Task: estimate the r²SCAN result for Fe4Zn (Fmmm).
Answer: average Bader charge of Fe 0.03 e and average Bader charge of Zn -0.11 e

Task: estimate the r²SCAN result for O10P2Pb2U (P-1).
Answer: average Bader charge of Pb 1.54 e, average Bader charge of U 3.10 e, average Bader charge of P 3.87 e and average Bader charge of O -1.39 e